Calculated properties

Si(100)-(2×1), with one F on each dimer atom, one impact of a neutral 25 eV Kr atom, incident along the normal, aimed at a point 0.1 Å from the highest Si atom, on a line that passes 0.59 Å from F 1.5 Å above the top and 0.10 Å from Si at the top, slab at 0 K, depths below the host's highest atom, negative above it
functional: r2SCAN molecular dynamics
remark: one trajectory, not a mean
depth of the projectile (at 1.3 fs): -4.82 Å
depth of the projectile (at 9.8 fs): -4.17 Å
depth of the projectile (at 18.5 fs): -3.52 Å
depth of the projectile (at 27.9 fs): -2.88 Å
depth of the projectile (at 40.4 fs): -2.23 Å
depth of the projectile (at 54.2 fs): -1.61 Å